Calculated properties

HF2⁻-mediated Si-Si bond rupture of Si(OH)3-SiH2BH3⁻ in aqueous solution, a cluster model of p-type (B-doped) Si, 3 further explicit waters, etchant at 1 mol/L, an alternative to the lowest path found, associative path by r2SCAN-D4/SMD//B3LYP-D4 (remark: this method missed its lab check; continuum solvation is poor at so high a charge) => Gibbs energy of activation at 25 °C taken as the largest increase from the reactants or any preceding minimum 115.4 kJ mol⁻¹
TiTaN2 (I41/amd), Re on Ti's site, an ordered alloy by optB86b-vdW on r2SCAN geometries (remark: not checked against measurements) => heat of solution of rhenium (references: bulk Re and bulk Ti) 5.05 eV
transfer of one hydrogen atom from N2H4* to the surface, leaving NH2NH*, on Ir(111) initially covered with 1.2 EtCp groups/nm², 1.61 nm² cell by rev-vdW-DF2 (remark: this method missed its lab check on clean surfaces' barriers; any barrier to entering the layer is left out) => saddle-point energy with respect to the gaseous reactant -0.68 eV
monoclinic HfO2 (P21/c), defect pair of substitutional La on the Hf site and substitutional C on the O site (La_Hf–C_O), charge +2, spin 1/2, on the O site with 3 Hf at a mean 2.08 Å, about C1 symmetry, nucleus: O with 1 C at 1.40 Å and 3 Hf at 2.22 to 2.39 Å, 1.4 Å from the atom with the most spin by HSE06 => ¹⁷O isotropic hyperfine coupling constant -17.7 MHz, ¹⁷O anisotropic HFCC A_aniso (A∥ = A_iso + 2A_aniso) -18.7 MHz, ¹⁷O quadrupole coupling constant -6.79 MHz, asymmetry of the EFG tensor 0.43, Voronoi spin population of the atom 0.104 electrons, s contribution to the site's PAW-sphere spin magnetisation 0.002 electrons
4H-SiC (P63mc) with a substitutional Ti concentration of 3.0×10²¹/cm³ (6.25% of Si lattice sites), periodic array of neutral dopants, site beside 4 C (quasi-cubic), at the undoped r2SCAN lattice, site symmetry 3m, no spin-orbit coupling by r2SCAN (remark: not checked against measurements; another form is close in energy, and other methods may prefer it) => shift upon doping of the 4th-lowest conduction-band-edge sublevel 0.267 eV, relative spectral weight of the fourth-lowest level of the split CB edge 11 %
α-cristobalite SiO2(101) with 4.9 single silanols per nm², Sb atom (in Br2Sb; bonded to 2 Br, and to O of the surface) of the adsorbed product of the step O-H* + SbBr3 → O-SbBr2* + HBr, coverage 0.61 per nm² by r2SCAN on r2SCAN+rVV10 geometries (remark: the product may have lower forms; less sure, as electrons probably drifted into a level that the hole pulls down) => Bader charge on Sb in the core-hole state, including the charge of the hole 1.87 e, number of electrons gained by the adsorbate on core-hole formation from Bader analysis, which overestimates the charge transfer 0.25
the reaction Rh(hfac)(CO)2* → Rh(CO)2* + hfac* on Rh(111) precovered with 15.9 Zn per nm², 1.57 nm² cell, hfac: hexafluoroacetylacetonate by harmonic transition-state theory on RPBE//rev-vdW-DF2 (remark: may be too fast, as any rise to the separated fragments isn't counted) => log10 of the reaction probability per gas-surface collision at 300 °C -20.7
β-phase Ga2O3 (010) facet with a hydroxyl layer of 5.8 terminally bound and 5.8 bridge-bonded OH per nm², surface O atom (bonded to 2 Ga, and to Ga of the adsorbate; 1.7 Å below the adsorbate-free surface's top heavy atom) beside the adsorbed product of the step O-H* + GaEt3 → O-GaEt2* + C2H6, coverage 0.73 per nm² by r2SCAN+rVV10 (remark: the product may have lower forms) => shortest O-Ga bond distance 1.86 angstrom, max. O-Ga bond distance 1.91 angstrom, O(surface)-Ga(adsorbate) bond distance 1.93 angstrom
amorphous In-Ga oxide (In:Ga = 1:2), O atom (of a hydroxyl; neighbours Ga at 1.90 Å (which has 4 O), Ga at 1.95 Å (5 O); H at 1.002 Å; 1.0 Å from the defect) at interstitial H (charge +1; as a hydroxyl; nearest metals Ga at 2.2 Å, Ga at 2.4 Å, Ga at 2.5 Å, In at 2.9 Å and Ga at 3.3 Å) by r2SCAN (remark: such values missed their lab check; a learned potential made the glass; the sign means little, as η is near 1) => ¹⁷O quadrupolar coupling constant C_Q 4.92 MHz, asymmetry η_Q of the quadrupole coupling tensor 0.91
magnesium zinc selenide (MgZn7Se8) (F-43m), substitutional Li on the Zn site (Li_Zn), an ordered alloy, on the 4b site with 4 Se neighbours at a mean 2.47 Å by HSE06 (remark: a charge may not be stable; not checked against measurements) => highest stable charge state 1 e
single interstitial Ir atom in a-Nb2O5, Fermi level at mid-gap by DD-PBE0 on r2SCAN geometries (remark: not checked against measurements; a learned potential made the glass) => lowest-energy charge state 3 e
rutile TiO2, substitutional Au on the Ti site (Au_Ti), net spin 1 μB at charge -2 and 0 μB at charge -3, in a metastable form at charge -2 by HISS (remark: depends on the cell's size; a lower state was found) => mass-weighted displacement ΔQ between charge states -2 and -3 1.89 amu^½ Å, largest shift in atomic position between the relaxed -2 and -3 charge states 0.21 angstrom
perovskite BaTiO3 with 1 La for Ba and 1 Li for Ba in 8 formula units, lowest arrangement found, stress-free, space group P4mm by HSE06 on r2SCAN+rVV10 geometries (remark: not checked against measurements) => calculated electronic band gap 3.35 eV
amorphous La2Si2O7, reaction Si-O + H2 → Si-H + H-O of one molecule with one Si-O bond, at one 1.64 Å bond picked for a low product, with the attacked Si bonded to 4 O, and the leaving O to 1 Si and 2 La at angles of 96° and 108° to the bond by r2SCAN+rVV10 (remark: barely checked against measurements; a learned potential made the glass; other bonds change too; probably about 0.2 eV too low, to judge by coupled cluster on molecules; the search is unsure in glasses with a metal; the highest of 3 saddles; a higher saddle may lie on the way) => TS energy (relative to the isolated molecule and bare glass) 1.42 eV
calcium fluoride (CaF2) (Fm-3m), defect pair of substitutional O on the F site and substitutional La on the Ca site (O_F–La_Ca), charge 0, C3v symmetry, local vibrational mode: the only one, mainly a stretch of La-O by r2SCAN => harmonic frequency ω 550 1/cm, ω_harm (¹⁶O→¹⁸O at defect O) 526 1/cm
Ru(PhEt)(chd) adsorbed on Ru(10-15) precovered with 5.9 NH per nm², 1.69 nm² cell, PhEt: ethylbenzene, chd: 1,3-cyclohexadiene by optB88-vdW//rev-vdW-DF2 (remark: the same calculation in rev-vdW-DF2 missed its lab check on clean surfaces; a bond is so stretched that an adsorbate may be little more than its pieces; the layer rearranges into a higher form than its reference, and a lower one may exist; an adsorbate's ring lies on the surface, and has nearly left its metal; it may split as it lands; an adsorbed state may be short-lived; the search may have missed a lower arrangement of the layer) => adsorption energy difference from the bare surface (positive if weaker) 2.51 eV